- reaction SiH3N(CH3)2* → N(CH3)2* + SiH3* on Si-terminated C54-TiSi2(111) precovered with 3.9 (Cp) per nm², cell cross-section 1.82 nm^2: r2SCAN+rVV10//rev-vdW-DF2 (remark: the same calculation in rev-vdW-DF2 missed its lab check on clean surfaces' barriers; the layer has a lower arrangement that the search missed; the surface itself rearranges; the layer rearranges into a higher form than its reference, and a lower one may exist; getting through the layer probably has a higher barrier; it binds differently on the clean surface; the clean surface's cell may differ in width; the clean surface's value is doubtful) transition-state energy relative to that on the clean surface, both referenced to the gas phase 1.39 eV
- SH/H-terminated Ge(100)-(2×1) (one of each per dimer, all SH on the same side of the dimer row), Zn atom (in C2H5Zn; bonded to C, and to 2 S of the surface) of the adsorbed product of the step S-H* + ZnEt2 → S-ZnEt* + C2H6, 0.78 nm⁻² coverage: PBEsol ΔSCF on r2SCAN+rVV10 geometries (remark: its lab check passed, but had no case like this; its calibration, in a metal, may not carry over; the product may have lower forms) Zn 2p3/2 binding energy (referenced to the vacuum level of the adsorbate-free surface, calibrated to one measured line) 1026.80 eV
- bixbyite In₂O₃ (Ia3̄), indium vacancy adjacent to magnesium replacing indium, In sites with 6 O ligands, mean bond length 2.18 Å, and 6 O ligands, mean bond length 2.19 Å, net spin moment 3 μB when the charge is +1 and 2 μB when it is 0: r2SCAN (remark: the same atoms are lower as another defect; such values missed their lab check) emission bandwidth at 0 K for electron capture by a center of charge +1 0.34 eV
- Zn atom inserted into amorphous SnO₂, Fermi energy at midgap: HSE06 on r2SCAN geometries (remark: not checked against measurements; a learned potential made the glass) q of the most stable charge state 2 e
- clean NiAl(110) surface, ordered monolayer of the phosphonic acid C4H11O3P (R-PO(OH)2 → RPO3H* + ½ H2, R = butyl): rev-vdW-DF2 (remark: this kind of calculation missed its lab check) energetically most favourable coverage on a per-molecule basis, of 3.46 and 4.33 4.33 molecules/nm²
- breaking of the In-O bond in a cluster model of In₂O₃, In(OH)₂(H₂O)-OIn(OH)₂(H₂O), on reaction with H₃PO₄ in the aqueous phase, 3 addl. explicit H2O, 1 M etchant, alt. path (not lowest found), ligand association at the metal first: r2SCAN-D4/SMD//B3LYP-D4 (remark: this method missed its lab check; the metal has fewer neighbors than in many solids, so may react far more easily than its film; the metal may hold too few waters; ωB97M-V's barriers on metals are below measured ones; forms with a further bridge, which can be much lower, were left out) Gibbs energy of activation at 25 °C taken as the largest increase from the reactants or any preceding minimum 48.3 kJ/mol
- amorphous In-Ga-Zn oxide (In:Ga:Zn = 10:1:1), In atom (bonded to 6 O; to 7 O without the defect; 2.38 Å from the defect) at an O vacancy (charge +2; the missing O was bonded to 2 In and 1 Ga; nearest metals Ga at 1.3 Å, In at 2.4 Å, In at 2.5 Å, Zn at 2.9 Å and In at 3.3 Å): HSE06 on r2SCAN geometries (remark: such values missed their lab check, which had only other elements; a learned potential made the glass; includes a lasting rearrangement of the glass) C_Q(¹¹⁵In) 182 MHz
- amorphous In-Ga-Zn oxide (In:Ga:Zn = 2:1:3), Zn atom (neighbours O at 1.90, 1.92 and 1.97 Å; H at 1.76 Å; nearest metal Zn at 2.87 Å; 1.76 Å from the defect) at an O vacancy holding one H (charge +1; as H on metal; the missing O was bonded to 2 In and 2 Zn; nearest metals Zn at 1.8 Å, In at 2.0 Å, In at 2.5 Å, Zn at 2.7 Å and In at 3.5 Å): LAK ΔSCF on r2SCAN geometries (remark: not checked against measurements; a learned potential made the glass; without the cell's charged background, about 0.2 eV higher per unit of positive charge) core-electron binding energy shift ΔCEBE of Zn 2p from the Zn mean in the defect-free film 0.25 eV
- O-site N dopant in amorphous InGaZnO (In/Ga/Zn = 5/1/3), O site originally coordinated by two Zn at 1.91 and 1.99 Å and one In at 2.25 Å: HSE06 (remark: a learned potential made the glass; not checked against measurements, and a related check on crystals missed; a single hole may be bound too weakly; one site in one model) effective correlation energy U -0.70 eV
- diffusion of the Mo self-interstitial along the coincidence interface of tetragonal MoSi2(110) with Ru(0001), 7:19 lattice match, 4.2° rotation, strains of 1.6% and 1.3% in Ru: PBEsol (remark: the same calculation in r2SCAN missed its lab check; an idealized interface; metastable, as the host can rebuild around the defect; the defect's lowest form includes an antisite, and might come apart) segregation energy relative to the same defect in bulk MoSi₂ (negative = favourable) -3.52 eV
- the aqueous oxidation of the Ge-Si bond of GeH(SiH3)2-SiH3 (a cluster model of SiGe) by H2O2 with HF, 3 further explicit waters, etchant at 1 mol/L, its parts already together, multistep oxidation: ωB97M-V/SMD//B3LYP-D4 (remark: this method missed its lab check; no saddle was found, so a constrained structure stands in for it) electronic energy of the first saddle point (Si–O bond making with H transfer) relative to the separated-reactant asymptote 54.6 kJ/mol
- HBr adsorbed on α-cristobalite SiO2(101) with 4.9 Si-H per nm², coverage 0.61 per nm², intact: r2SCAN+rVV10 sum of the net atomic Bader charges over the adsorbate -0.01 e, vacuum level shift ΔE_vac due to adsorption 0.17 eV
- InGaZnO₄ (amorphous, quench rate = 3 K/ps), O atom (bonded to 1 In, 1 Ga and 1 Zn; 2.73 Å from the defect) at an O vacancy holding two H (charge +2; as one H on metal and a hydroxyl; the missing O was bonded to 2 In and 2 Zn; nearest metals In at 2.1 Å, In at 2.1 Å, Zn at 2.2 Å, Zn at 2.5 Å and Ga at 3.4 Å): HSE06 on r2SCAN geometries (remark: such values missed their lab check; a learned potential made the glass) ¹⁷O QCC (C_Q) 4.91 MHz
- HfO2 (Pca21), Mg on Hf's site next to Sc on Hf's site, charge 0, spin 1/2, about C1 symmetry, nucleus: Sc with 6 O at 2.02 to 2.26 Å, part of the defect, 4.17 Å from the atom with the most spin: DD-PBE0 on HSE06 geometries (remark: not checked against measurements; a lower, rearranged state exists; the electron may be partly the host's own; the sign means little, as η is near 1) e²qQ/h of ⁴⁵Sc -18.3 MHz
- 4H-SiC (P63mc), Mg on Si's site next to interstitial F, 4H polytype, charge +1, spin 1, on the quasi-cubic site of Si, about Cs symmetry, nucleus: Si with 4 C at 1.85 to 1.89 Å, 1.85 Å from the atom with the most spin, mean of 2 alike, the higher in isotropic coupling's size of 2 such: PBEsol on HSE06 geometries Voronoi spin population of the atom 0.006 electrons
- anatase TiO2 (I41/amd), Cr on Ti's site, charge +2, spin 1, about Cs symmetry, nucleus: O with 2 Ti at 1.92 to 1.94 Å and 1 Cr at 2.06 Å, 2.06 Å from the atom with the most spin: PBEsol on HSE06 geometries (remark: a lower, rearranged state exists; the ground state is unsure; not a gapped ground state in this method) Fermi contact hyperfine coupling a_iso of ¹⁷O 0.61 MHz, anisotropic ¹⁷O hyperfine coupling constant b (A∥ = a + 2b) -3.32 MHz, ¹⁷O quadrupolar coupling constant CQ 1.73 MHz, Voronoi spin population of the atom 0.035 electrons